Task: estimate the r2SCAN+rVV10 result for CsHf2P3 in P-3m1.
Answer: energy of formation -1.1 eV/atom

Task: estimate the hybrid DFT (HSE06) result for Sc7CrO12 in C2/c.
Answer: energy of formation -3.6 eV/atom

Q: What does DFT (r2SCAN) give for TiTa2W5Hg in Cmcm?
A: The energy of formation is -0.1 eV/atom.

Q: What does DFT (r2SCAN) give for B96CO15 in R3m?
A: The energy of formation is -0.7 eV/atom.

Task: estimate the r2SCAN+rVV10 result for Hf5Tl2Te2 in I4/mmm.
Answer: energy of formation -0.3 eV/atom

Task: estimate the DFT (r2SCAN) result for MgIn2O4 in P4122.
Answer: energy of formation -2.1 eV/atom

Task: estimate the DFT (r2SCAN) result for ScNbO4 in C2/m.
Answer: energy of formation -3.3 eV/atom

Task: estimate the DFT-PBEsol result for La2NiZn2 in Cmcm.
Answer: energy of formation -0.3 eV/atom